| compound | case | theory | remark | E$_{seg}$ (best site, relative to the matching site in bulk NiAl, negative if bound) [eV] |
|---|---|---|---|---|
| Mn substituting for Ni at the Σ7 (321)[-111] symmetric tilt grain boundary in CsCl-type NiAl | 1.09 solute atoms per nm² | RPBE | not checked against measurements | -0.35 |